Simulation summary

Q: What does DFT-r2SCAN give for Rb3Lu(PO4)2 (P-3)?
A: The bulk modulus is 61 GPa, the shear modulus is 31 GPa and the Young's modulus is 79 GPa.

Task: estimate the DFT-PBEsol result for Ir2TaAl (I4/mmm, tetragonal).
Answer: bulk modulus 276 GPa, shear modulus 104 GPa and Young's modulus 276 GPa

Q: What does DFT-r2SCAN give for MgPdAs (F-43m, cubic)?
A: The bulk modulus is 96 GPa, the shear modulus is 22 GPa and the Young's modulus is 61 GPa.

Q: What does DFT-r2SCAN give for stannite-type CuZn2GaS4?
A: The bulk modulus is 82 GPa, the shear modulus is 37 GPa and the Young's modulus is 97 GPa.

Q: What does DFT-r2SCAN give for CsB3O5 (P2_12_12_1, orthorhombic)?
A: The bulk modulus is 30 GPa, the shear modulus is 13 GPa and the Young's modulus is 34 GPa.

Task: estimate the DFT-r2SCAN result for Li5H (R-3m, rhombohedral).
Answer: bulk modulus 17 GPa, shear modulus 8 GPa and Young's modulus 22 GPa

Task: estimate the DFT-PBEsol result for Na2Ca(CO3)2 (P1, triclinic).
Answer: bulk modulus 45 GPa, shear modulus 20 GPa and Young's modulus 51 GPa

Task: estimate the DFT-r2SCAN result for CaCO3 (R32, rhombohedral).
Answer: bulk modulus 82 GPa, shear modulus 22 GPa and Young's modulus 62 GPa
In experiments on CaCO3 (R-3c), the shear modulus is 31.8 GPa. In experiments on CaCO3 (calcite, R-3c), the bulk modulus is 76.8 GPa (isotropic polycrystalline average) and the Young's modulus is 85 GPa.

Q: What does r2SCAN+rVV10 give for K2InSb2 (Pnma)?
A: The bulk modulus is 15 GPa, the shear modulus is 8 GPa and the Young's modulus is 20 GPa.

Q: What does DFT-r2SCAN give for NbS (P-6m2, hexagonal)?
A: The bulk modulus is 189 GPa, the shear modulus is 106 GPa and the Young's modulus is 267 GPa.